First-principles data

We ran r2SCAN-D4//ωB97X-D3(BJ) on the gas-phase DEA pathway from GaH(OH) to the fragment anion OH⁻ and its neutral counterpart GaH (remark: not checked against measurements) and found that its thermodynamic threshold energy at 0 K is 1.48 eV.

We ran transition-state theory with Eckart tunneling on r2SCAN-D4//ωB97X-D3(BJ) on the insertion SiHCl3(g) + SiF2(g) → SiHCl2SiClF2(g) (remark: the same calculation in ωB97M-V missed its lab check on rates; may be far slower at low pressure) and found that its common logarithm of the high-pressure limiting rate coefficient in cm³ molecule⁻¹ s⁻¹ at 100 °C is -20.8, its common logarithm of the high-pressure limiting rate coefficient in cm³ molecule⁻¹ s⁻¹ at 200 °C is -19.5, its common logarithm of the high-pressure limiting rate coefficient in cm³ molecule⁻¹ s⁻¹ at 300 °C is -18.6 and its common logarithm of the high-pressure limiting rate coefficient in cm³ molecule⁻¹ s⁻¹ at 400 °C is -18.0.

When an O vacancy near the interface of SiO2 on 4H-SiC(1-100) (0.3 Å into the amorphous SiO2 from interface 2, at a site bonded to 2 Si) is calculated with HSE (remark: one site in one model; a metastable level; this method missed its lab check; includes rebonding), the fixed-geometry +1 → 0 level above the valence-band edge of 4H-SiC is 1.31 eV, the structural relaxation energy after vertical charging, q = +1 to q = 0 is 1.19 eV and the ΔQ (+1/0) is 2.4 amu^½ Å.

When wurtzite Al0.75Sc0.25N with Hf on 6.25% of the cation sites and compensating vacancies on 2.08% of the cation sites ((0001) film at +1% biaxial strain, one quasi-random Al32Sc12Hf3N48 cell) is calculated with r2SCAN+rVV10, the volume per cation is 23.03 Å³, the axial ratio c/a is 1.472, the mean wurtzite u value is 0.4095 and the average biaxial film stress σf (compressive negative) is 3.0 GPa.

When Cu(111) with adsorbed CH2CHCHCHCHCHCC is calculated with rev-vdW-DF2, the net Bader charge of the adsorbate is -0.71 e, the work function change upon adsorption at one adsorbate per 0.9 nm² is -0.89 eV and the wavenumber of the stiffest harmonic adsorbate mode is 3121 cm^-1.

We ran r2SCAN+rVV10//rev-vdW-DF2 on the step with initial state cyclo[C(C)CHCHC(CC)CHCH]* and final state CHCHC(CC)CHCHCC* on Ru (0001) (remark: not checked against measurements) and found that its reaction energy relative to isolated adsorbed species, without coadsorbate interactions is 0.55 eV.

We ran optB88-vdW//rev-vdW-DF2 on the TiSi(210) surface reaction TiCl4* → TiCl3* + Cl* (Si-terminated slab, cell edges b < c < a) (remark: the same calculation in rev-vdW-DF2 missed its lab check) and found that its transition-state energy relative to the adsorbed reactant is 0.26 eV and its energy of the activated complex relative to the reactant in the gas phase is -2.17 eV.

We ran BEEF-vdW on rescaled rev-vdW-DF2 geometries on In_Co in FM Co(0001) (site depth 1.9 Å) (remark: the same calculation in rev-vdW-DF2 missed its lab check on pure metals) and found that its substitutional formation energy E_f (μ_In from gaseous InH3 minus 3/2 H2, μ_Co from ferromagnetic solid Co) is -0.63 eV and its seg. energy (ref. like site at depth 4.0 Å, negative favors this site) is 0.16 eV.

When an In atom (neighbours O at 2.06, 2.12, 2.13, 2.19 and 2.24 Å; nearest metal In at 3.23 Å; 2.27 Å from the defect) at an O vacancy (charge +2; the missing O was bonded to 3 In and 1 Zn; nearest metals Zn at 2.3 Å, In at 2.3 Å, In at 2.4 Å, In at 2.7 Å and Zn at 3.1 Å) in a-In–Ga–Zn–O with cation ratio In:Ga:Zn = 10:1:1 is calculated with r2SCAN ΔSCF (remark: not checked against measurements; a learned potential made the glass; without the cell's charged background, about 0.2 eV higher per unit of positive charge), the In 3d XPS binding energy shift vs. the mean over In atoms in the defect-free film is 0.48 eV.

We ran ωB97X-D3(BJ) on gaseous SiCl2Br⁺ (singlet, cation of: bromodichlorosilyl radical) and found that its harmonic wave number ν̃ of vibration 1 of 6 in order of increasing energy is 153 cm^-1, its harmonic wave number ν̃ of vibration 2 of 6 in order of increasing energy is 172 cm^-1, its harmonic wave number ν̃ of vibration 3 of 6 in order of increasing energy is 232 cm^-1, its harmonic wave number ν̃ of vibration 4 of 6 in order of increasing energy is 400 cm^-1, its harmonic wave number ν̃ of vibration 5 of 6 in order of increasing energy is 701 cm^-1 and its harmonic wave number ν̃ of vibration 6 of 6 in order of increasing energy is 762 cm^-1.

When the band of the antisymmetric C-H stretch of CH3 bonded to C (2 modes per cell) at the reacting site after the step O-H* + Ru(EtCp)(dmpd) → O-Ru(EtCp)* + Hdmpd (dmpd = 2,4-dimethylpentadienyl) on hydroxylated α-cristobalite SiO2(101) (single silanols, 4.9 OH/nm²) (1.6 nm² cell) is calculated with GGA-PBEsol (remark: such values missed their lab check in r2SCAN+rVV10; the product may have lower forms), the intensity-weighted ⟨ν̃_harm⟩ is 3034 cm^-1.

We ran RPBE on Si substituting for Ti at the coincidence interface of C54 TiSi2(001) with Si-terminated 3C-SiC(111) (one antisite atom per 0.59 nm², matched at 3:7 surface cells, rotated by 10.7°, SiC strained by 1.6% and 1%, with a the shortest axis and c the longest) (remark: the same calculation in r2SCAN missed its lab check; an idealized interface, with no sites tried inside the SiC) and found that its Rice–Wang ΔW_sep per antisite atom (TiSi2 fracture surface, < 0 embrittling) is -0.62 eV.

When an O vacancy in amorphous In-Zn oxide (In:Zn = 2:1) (168-atom sample no. 5) is calculated with HSE06 + transition-state theory with r2SCAN prefactors (remark: a learned potential made the glass; not checked against measurements; corrected for the glass's own relaxation), the Arrhenius Ea of defect diffusivity D, charge +2, 100–400 °C is 1.07 eV and the common logarithm of the pre-exponential diffusion constant D₀ in cm² s⁻¹, charge state +2, 100 to 400 °C is -0.3.

We ran r2SCAN-D4 on a saddle from the learned potential OrbMol-v2 on the gas-phase oxidative addition TaHCp2 + H2 → TaH3Cp2 (remark: not checked against measurements; DFT didn't confirm this saddle; strong spin-orbit coupling is left out) and found that its transition-state electronic energy relative to the separated reactants (triplet path) is 252.5 kJ/mol.

When an O atom (bonded to 3 In and 1 Ga; 1.78 Å from the defect) at an O vacancy (charge +2; the missing O was bonded to 2 In and 1 Ga; nearest metals In at 2.1 Å, Ga at 2.4 Å, In at 2.8 Å, In at 3.1 Å and In at 3.5 Å) in non-crystalline In-Ga oxide of metal composition In:Ga = 3:1 is calculated with LAK on r2SCAN geometries (remark: such values missed their lab check; a learned potential made the glass; includes a lasting rearrangement of the glass), the ¹⁷O C_Q is -2.26 MHz.

We ran PBEsol ΔSCF on r2SCAN+rVV10 geometries on a C atom (bonded to O) of gaseous carbon monoxide (CO) (isolated molecule) and found that its C 1s CEBE (vs. vacuum, calibrated to one measured line) is 296.39 eV and its XPS chemical shift of C 1s vs. C bonded to 4 H in CH4(g) is 5.55 eV.